First-principles data

At the HSE06 on r2SCAN geometries level, 4H-SiC (P63mc) with Cd on 2.78% of the Si sites (1.3×10²¹ cm⁻³) (periodic array of neutral dopants, site beside 4 C (hexagonal), at the undoped r2SCAN lattice, site symmetry 3m, no spin-orbit coupling) (remark: not checked against measurements; another form is close in energy, and other methods may prefer it; the valence band edge is ill-defined) shows a calculated mean energy of the third-lowest minority-spin impurity band in the gap (above the valence band edge) of 1.30 eV, a calculated bottom of the third-lowest minority-spin impurity band in the gap (above the valence band edge) of 1.25 eV, a calculated top of the third-lowest minority-spin impurity band in the gap (above the valence band edge) of 1.45 eV, a filling of the third-lowest minority-spin impurity band in the gap of 0.0 %, a share on Cd of the third-lowest minority-spin impurity band in the gap of 19 % and a share on Cd's neighbors of the third-lowest minority-spin impurity band in the gap of 42 %.